Computed values

formula; symmetry; method; N(E) within ~0.4 eV of EF [states/eV per atom]
Sc2Ge3Te6; R3m; rev-vdW-DF2; 0.242